Simulation summary

- CsCd4Bi3 in P4/mmm: TASK (remark: doubtful) density of states within about 0.2 eV of the Fermi level 0.096 states/eV per atom
- Sb3Al2P4As in R3m: DFT-PBEsol (remark: doubtful: it relaxed to a cell whose proportions differ from the given one's by over 8%) density of states within about 0.2 eV of the Fermi level 0.237 states/eV per atom